When non-crystalline As-S-Ge (36 at.% S and 28 at.% Ge, balance As) is calculated with r²SCAN+rVV10 (remark: a learned potential made the glass), the harmonic heat capacity at 100 K is 0.245 J/g·K, the harmonic heat capacity at 150 K is 0.314 J/g·K, the harmonic heat capacity at 200 K is 0.352 J/g·K, the harmonic heat capacity at 250 K is 0.374 J/g·K, the harmonic heat capacity at 300 K is 0.388 J/g·K and the harmonic heat capacity at 400 K is 0.403 J/g·K. When amorphous As27S73 is calculated with r²SCAN+rVV10 (remark: a learned potential made the glass), the harmonic heat capacity at 100 K is 0.313 J/g·K, the harmonic heat capacity at 150 K is 0.400 J/g·K, the harmonic heat capacity at 200 K is 0.455 J/g·K, the harmonic heat capacity at 250 K is 0.489 J/g·K, the harmonic heat capacity at 300 K is 0.511 J/g·K and the harmonic heat capacity at 400 K is 0.535 J/g·K. When non-crystalline Mo-B-Ti-W (40 at.% B, 10 at.% Ti and 6 at.% W, balance Mo) is calculated with r2SCAN meta-GGA (remark: a learned potential made the glass), the harmonic heat capacity at 100 K is 0.148 J/g·K, the harmonic heat capacity at 150 K is 0.213 J/g·K, the harmonic heat capacity at 200 K is 0.260 J/g·K, the harmonic heat capacity at 250 K is 0.293 J/g·K, the harmonic heat capacity at 300 K is 0.317 J/g·K and the harmonic heat capacity at 400 K is 0.347 J/g·K. We ran r²SCAN+rVV10 on non-crystalline silicon magnesium oxide (Si0.75Mg0.25O1.75) (remark: a learned potential made the glass) and found that its harmonic heat capacity at 100 K is 0.272 J/g·K, its harmonic heat capacity at 150 K is 0.433 J/g·K, its harmonic heat capacity at 200 K is 0.567 J/g·K, its harmonic heat capacity at 250 K is 0.677 J/g·K, its harmonic heat capacity at 300 K is 0.768 J/g·K and its harmonic heat capacity at 400 K is 0.903 J/g·K. When non-crystalline Ge2TeSe is calculated with r²SCAN+rVV10 (remark: a learned potential made the glass), the harmonic heat capacity at 100 K is 0.211 J/g·K, the harmonic heat capacity at 150 K is 0.245 J/g·K, the harmonic heat capacity at 200 K is 0.260 J/g·K, the harmonic heat capacity at 250 K is 0.268 J/g·K, the harmonic heat capacity at 300 K is 0.272 J/g·K and the harmonic heat capacity at 400 K is 0.277 J/g·K. When non-crystalline Si0.708N0.292:H (35 at.% H, 1.956 g/cc) is calculated with r²SCAN+rVV10 (remark: a learned potential made the glass), the harmonic heat capacity at 100 K is 0.288 J/g·K, the harmonic heat capacity at 150 K is 0.464 J/g·K, the harmonic heat capacity at 200 K is 0.619 J/g·K, the harmonic heat capacity at 250 K is 0.752 J/g·K, the harmonic heat capacity at 300 K is 0.863 J/g·K and the harmonic heat capacity at 400 K is 1.03 J/g·K. When non-crystalline Se-As-Ge (39 at.% As and 9 at.% Ge, balance Se) is calculated with r²SCAN+rVV10 (remark: a learned potential made the glass), the harmonic heat capacity at 100 K is 0.222 J/g·K, the harmonic heat capacity at 150 K is 0.267 J/g·K, the harmonic heat capacity at 200 K is 0.289 J/g·K, the harmonic heat capacity at 250 K is 0.301 J/g·K, the harmonic heat capacity at 300 K is 0.308 J/g·K and the harmonic heat capacity at 400 K is 0.315 J/g·K. We ran r²SCAN+rVV10 on amorphous Sn40In36Si24 oxide (remark: a learned potential made the glass) and found that its harmonic heat capacity at 100 K is 0.172 J/g·K, its harmonic heat capacity at 150 K is 0.255 J/g·K, its harmonic heat capacity at 200 K is 0.320 J/g·K, its harmonic heat capacity at 250 K is 0.370 J/g·K, its harmonic heat capacity at 300 K is 0.408 J/g·K and its harmonic heat capacity at 400 K is 0.460 J/g·K.